mBEEF gives In4Al2NSb2As3 (space group Pm) (remark: doubtful: it includes the strain energy of another functional's geometry) a formation energy referenced to the Pm phases of In4Al2NSb5 and In4Al2NAs5 of 20.00 meV/atom. HSEsol predicts that monoclinic In4Al2NSbAs4 (space group Pm) has a formation energy referenced to the Pm phases of In4Al2NSb5 and In4Al2NAs5 of 21.62 meV/atom.